Calculations on the reaction O-H* + CoCl2(tmeda) → O-CoCl(tmeda)* + HCl (first ligand exchange; tmeda = tetramethylethylenediamine) on alpha-cristobalite SiO2 (101) surface, single silanol coverage 4.9 /nm² (1.63 nm² cell) with HSE06-D3(BJ)//r2SCAN+rVV10 (remark: r2SCAN+rVV10 missed its lab check on barriers; the saddle may be that of another motion) yield an activation energy from the adsorbed state of 1.13 eV, an E_TS − E(separated reactants) of -0.19 eV, an energy barrier of the reverse surface reaction, from adsorbed products of 0.09 eV and a ΔE‡_overall, largest rise from any state to a subsequent one, desorption step included of 1.17 eV.